Computed values

[PBEsol] AgCu₅ (P4/mmm, #123): density of electronic states g(E) within roughly 0.2 eV on either side of the Fermi level = 0.301 states/eV per atom, Hill shear modulus = 49.69 GPa, aggregate Young's modulus Y (VRH) = 134.8 GPa, elastic stiffness c11 = 233.8 GPa, elastic stiffness c12 = 93.85 GPa, elastic stiffness c13 = 144.3 GPa
[PBEsol] SrCu2O2 (I41/amd), +2% uniaxial strain along [001], other dimensions held: static dielectric constant ε_0 = 14.5
[LDA] Sr₂SbI (R3̄m, #166): cell volume per atom = 36.5 Å3/atom
[LDA] TaPt2 (Immm): density of electronic states g(E) within roughly 0.2 eV on either side of the Fermi level = 0.493 states/eV per atom, average band velocity magnitude at E_F = 6.430 10⁵ m/s